Computed values

Formula	Space group	System	Method	Result
Y4S5	I4/m	-	r²SCAN+rVV10	bulk modulus B 80 GPa
VFeAs2	P21/m	wavelength: 633, thickness: 10	r²SCAN, from the optical spectrum	Drude plasma frequency 1.90 eV
ScYSe<sub>3</sub>	No. 63	-	r²SCAN+rVV10	calculated density 5.26 g/cm³; energy relative to competing phases 2 meV per atom; cohesive energy E<sub>c</sub> 5.41 eV/atom
ReTaSi	No. 189	-	r²SCAN+rVV10	average volume per atom 15 A^3/atom
Hf<sub>4</sub>C<sub>3</sub>N	No. 221	-	the Boltzmann equation for a metal (on r²SCAN's electron-phonon coupling, with PBEsol's spin-orbit correction)	electron mean free path λ at 300 K (r2SCAN, with any SOC correction) 12.0 nm; resistivity due to electron-phonon scattering at 300 K 14.70 uOhm cm; ρ(300 K) for 8 nm × 8 nm wire (r2SCAN, SOC-corrected where applicable) 27.2 uOhm cm; r2SCAN Drude scattering time τ of electrons at 300 K, including any SOC correction 13.3 fs; resistivity anisotropy ρ<sub>max</sub>/ρ<sub>min</sub> (r2SCAN, with any spin-orbit correction) 1.00; minimum over directions of the phonon-limited resistivity ρ at 300 K (r2SCAN, with SOC correction if any) 14.70 uOhm cm
CdSb<sub>2</sub>	No. 164	-	r²SCAN+rVV10	formation energy per atom 0.1 eV/atom
Zr<sub>2</sub>SbO<sub>2</sub>	No. 139	-	r2SCAN	average volume per atom 16 A^3/atom
Cu2ZnSiS4	Pmn21	-	r2SCAN	r2SCAN Boltzmann-transport lattice thermal conductivity κ<sub>l</sub> along the best-conducting direction at 300 K 8.64 W/(m K)